InGaZnO4 in a low-density amorphous state at 4.75 g/cm³, In atom (with a share of the trapped electrons; neighbours O at 2.06, 2.08 and 2.15 Å; nearest metal In at 2.77 Å; 2.06 Å from the defect) at an O vacancy holding one H (charge -1; as H on metal; the missing O was bonded to 2 In and 1 Zn; nearest metals In at 2.1 Å, In at 2.1 Å, Zn at 2.2 Å, Zn at 2.7 Å and Zn at 3.6 Å)
functional: DFT (r2SCAN)
remark: a learned potential made the glass; metals trap two of the electrons, and in HSE06 such forms are almost never as stable as charge +1
increase in s-electron count within the atomic sphere relative to the same atom without the defect: 0.07